Calculated properties

Task: estimate the TASK result for Al4CuZnO8 (F-43m, cubic).
Answer: net magnetic moment 0.07 μB/atom

Task: estimate the GGA-PBEsol result for the (100) surface of PuMn2Si2 (I4/mmm) (3.8 Å film) (remark: doubtful).
Answer: net magnetic moment 0.26 μB/atom

Q: What does LDA give for FeCa2O3Br (P4/nmm, tetragonal) (remark: not the ground state)?
A: The net magnetic moment is 0.62 μB/atom.

Q: What does GGA-PBEsol give for a (001)-oriented surface of AuPd3Cr (C2/c, monoclinic) (9.0 Å thick film) (remark: not the ground state)?
A: The net magnetic moment is 0.73 μB/atom.

Task: estimate the HSE result for a (11-20)-oriented surface of Ni2CoFe (P-3m1, trigonal) (7.4 Å thick film).
Answer: net magnetic moment 1.70 μB/atom

Task: estimate the optB88-vdW result for gamma′-AlNi3 (Pm-3m, cubic).
Answer: net magnetic moment 0.17 μB/atom
In the lab, it shows a saturation moment per atom of 0.0575 μB (L12).

Task: estimate the GGA-PBEsol result for a (001)-oriented surface of NdAsO4 (I41/a, tetragonal) (5.7 Å thick film).
Answer: net magnetic moment 0.50 μB/atom

Task: estimate the r²SCAN result for the (100) surface of Rh2CoSb (I4/mmm) (7.9 Å film).
Answer: net magnetic moment 0.60 μB/atom

Task: estimate the vdW-DF-cx+U result for HoNaS2 (R-3m, rhombohedral) (remark: not the ground state).
Answer: net magnetic moment 1.00 μB/atom

Task: estimate the GGA-PBEsol result for Pd5Fe2 (C2/c, monoclinic).
Answer: net magnetic moment 1.13 μB/atom

Q: What does HSE give for a (100)-oriented surface of CoWZrSi2 (I-4m2, tetragonal) (7.5 Å thick film)?
A: The net magnetic moment is 0.19 μB/atom.

Task: estimate the r²SCAN result for a (110) film of AgMg3Sr4 (film thickness ~11 Å, plane indexed on the ordered lattice, Eu replacing the outermost Sr atoms).
Answer: net magnetic moment 1.03 μB/atom